First-principles data

We ran DFT (r2SCAN) on trigonal Ba2GaNbO6 in P-3m1 and found that its shear modulus is 77 GPa and its Young's modulus is 197 GPa. We ran DFT (r2SCAN) on Sc6PtCu26Al3 in P-4m2 and found that its shear modulus is 59 GPa and its Young's modulus is 156 GPa. When rhombohedral NaAsTe in R-3 is calculated with DFT (r2SCAN), the shear modulus is 7 GPa and the Young's modulus is 18 GPa. When orthorhombic B3AsP2 in Cmc21 is calculated with r2SCAN+rVV10, the shear modulus is 162 GPa and the Young's modulus is 365 GPa. When Sc7Ta2N11 in P4/mmm is calculated with r2SCAN+rVV10, the shear modulus is 113 GPa and the Young's modulus is 291 GPa. When tetragonal Ba3Ti2O5Br2 in I4/mmm is calculated with r2SCAN+rVV10, the shear modulus is 41 GPa and the Young's modulus is 101 GPa. When rhombohedral Eu2Co17 in R-3m is calculated with DFT (r2SCAN), the shear modulus is 62 GPa and the Young's modulus is 162 GPa. When triclinic Zn6In5GaAs6Te6 in P1 is calculated with r2SCAN+rVV10, the shear modulus is 27 GPa and the Young's modulus is 69 GPa. We ran r2SCAN+U on monoclinic nickel gallium oxide in P21/m and found that its shear modulus is 88 GPa and its Young's modulus is 228 GPa. We ran r2SCAN+rVV10 on tetragonal YBi2Cu2O4 in I4/mmm and found that its shear modulus is 25 GPa and its Young's modulus is 67 GPa. We ran DFT (r2SCAN) on hexagonal KCo2Al9 in P6/mmm and found that its shear modulus is 60 GPa and its Young's modulus is 145 GPa. When monoclinic La6RhBi3Se2 in C2/m is calculated with DFT (r2SCAN), the shear modulus is 27 GPa and the Young's modulus is 70 GPa. We ran DFT (r2SCAN) on Ti3Os5Ge2 in I4/m and found that its shear modulus is 141 GPa and its Young's modulus is 361 GPa. We ran DFT (r2SCAN) on rhombohedral Ta2SiC3 in R3m and found that its shear modulus is 145 GPa and its Young's modulus is 369 GPa. We ran DFT (r2SCAN) on orthorhombic SrHfN2 in Pna21 and found that its shear modulus is 37 GPa and its Young's modulus is 98 GPa. We ran DFT (r2SCAN) on tetragonal ordered Mg0.8Cd0.2S in I4/m and found that its shear modulus is 52 GPa and its Young's modulus is 128 GPa. We ran DFT (PBEsol) on trigonal LaWCoNiSi2 in P3m1 and found that its shear modulus is 81 GPa and its Young's modulus is 207 GPa. When trigonal Li3GaC3 in P-3m1 is calculated with r2SCAN+rVV10, the shear modulus is 49 GPa and the Young's modulus is 116 GPa. We ran DFT (PBEsol) on orthorhombic Ba3GeO in Pnma and found that its shear modulus is 22 GPa and its Young's modulus is 55 GPa. We ran r2SCAN+rVV10 on V8GaC4 in C2/m and found that its shear modulus is 90 GPa and its Young's modulus is 238 GPa. We ran DFT (r2SCAN) on tetragonal Ba6Zn2MnHfMo2O18 in I4/mmm and found that its shear modulus is 75 GPa and its Young's modulus is 191 GPa. When tetragonal Ba2Ta7O9S in P4mm is calculated with DFT (r2SCAN), the shear modulus is 92 GPa and the Young's modulus is 228 GPa. When YScC in F-43m is calculated with DFT (r2SCAN), the shear modulus is 40 GPa and the Young's modulus is 102 GPa. We ran r2SCAN+U+rVV10 on monoclinic LaCuO2 in P21/m and found that its shear modulus is 20 GPa and its Young's modulus is 57 GPa.